DFT results

When S on O's site near the interface of amorphous HfO2 on monolayer WS2 (3.0 Å into the amorphous HfO2 from interface 1, at a site bonded to 3 Hf) is calculated with HISS (remark: one site in one model; includes a wider rearrangement of the stack; not converged with the cell's size; the same calculation in HSE06 missed its lab check), the ε(+4/0) − E_VBM (monolayer WS₂) is 1.04 eV.